* tetragonal ScAg2Sb (P4/mmm, No. 123): HSE06 hybrid DFT (remark: doubtful: it includes the strain energy of another functional's geometry) ΔEf -0.4 eV per atom
* trigonal ordered Rb0.5Na0.5AgSe (P-3m1, No. 164): HSE06 hybrid DFT ΔEf -0.8 eV per atom
* AlInS2 (R-3m): r2SCAN meta-GGA ΔEf -0.9 eV per atom
* tetragonal ordered W0.5Mo0.5Rh (P4/mmm, No. 123): RPA@r2SCAN (remark: doubtful: it includes the strain energy of another functional's geometry) ΔEf -0.2 eV per atom
* hexagonal HfReSe2Te2 (P-6m2, No. 187): HSE06 hybrid DFT (remark: doubtful: it includes the strain energy of another functional's geometry) ΔEf -0.4 eV per atom
* monoclinic LiCu3O2 (P2, No. 3): r2SCAN meta-GGA ΔEf -0.8 eV per atom
* trigonal Cd3Hg3S2Se4 (P-3m1, No. 164): PET-OMat-S (machine-learned potential) ΔEf -0.3 eV per atom
* tetragonal BaZnSi2N4 (I-4, No. 82): WC (remark: doubtful: it includes the strain energy of another functional's geometry) ΔEf -0.7 eV per atom
* rhombohedral Cu2TeI6 (R-3, No. 148): r2SCAN+rVV10+SOC ΔEf -0.4 eV per atom
* trigonal CdZn5S5Se (P3m1, No. 156): r2SCAN+D3(BJ) (remark: doubtful: it includes the strain energy of another functional's geometry) ΔEf -0.9 eV per atom
* monoclinic ordered Ba2Zn0.25Cd0.75 (C2/m, No. 12): r2SCAN meta-GGA ΔEf -0.2 eV per atom
* MgHg4Se2Te3 (I-4m2): MS-B86bl ΔEf -0.4 eV per atom
* monoclinic PbSi4C3Ge2 (Cm, No. 8): PET-OMAD-S (machine-learned potential) ΔEf 0.3 eV per atom
* Mg2Zn5STe6 (R3m): PET-OMat-S (machine-learned potential) ΔEf -0.6 eV per atom
* TiZr2S6 (C2/m): HSE06+D3(BJ) ΔEf -1.8 eV per atom
* orthorhombic Mg6Cu2AuBi3 (Immm, No. 71): r2SCAN meta-GGA ΔEf -0.1 eV per atom
* cubic Na2TiTeO6 (Fm-3m, No. 225): HSE06 hybrid DFT ΔEf -2.0 eV per atom
* BSe (Fmm2): DFT-LDA (remark: doubtful: it includes the strain energy of another functional's geometry) ΔEf -0.1 eV per atom
* tetragonal Sr2H2BrI (P4mm, No. 99): RPA@r2SCAN ΔEf -1.6 eV per atom
* orthorhombic WPt2 (Immm, No. 71): OFR2 ΔEf -0.3 eV per atom
* tetragonal Pb2Hg3Te5 (I-4m2, No. 119): SevenNet-l3i5 (machine-learned potential) ΔEf -0.2 eV per atom
* trigonal YAgTe2 (P-3m1, No. 164): DFT (PBEsol) ΔEf -0.9 eV per atom
* tetragonal BaGa2Po4 (I422, No. 97): PET-MAD-S 1.6 (machine-learned potential) ΔEf -0.7 eV per atom
* tetragonal NaPtAgGe2 (I-4m2, No. 119): HSE06 hybrid DFT ΔEf -0.2 eV per atom
* rhombohedral HfNb3S6 (R-3, No. 148): DFT-LDA (remark: doubtful: it includes the strain energy of another functional's geometry) ΔEf -1.3 eV per atom
* monoclinic Sr5MgSeS5 (Cm, No. 8): r2SCAN meta-GGA ΔEf -2.3 eV per atom
* Yb4Sb2O (I4/mmm): DFT (PBEsol) (remark: doubtful) ΔEf -1.6 eV per atom
* Sr4SnTe5 (I4/mmm): DFT (PBEsol) ΔEf -1.4 eV per atom
* orthorhombic Mg2InRu3Ir3Sn3 (Imm2, No. 44): HSE06 hybrid DFT ΔEf -0.4 eV per atom
* LuTaO4 (Cmc21): DFT (PBEsol) ΔEf -3.2 eV per atom
* hexagonal YNi3Ag2 (P6/mmm, No. 191): MACE-MPA-0 (machine-learned potential) ΔEf -0.1 eV per atom
* tetragonal InAlAsBi (P-4m2, No. 115): SCAN (remark: doubtful: it includes the strain energy of another functional's geometry) ΔEf -0.2 eV per atom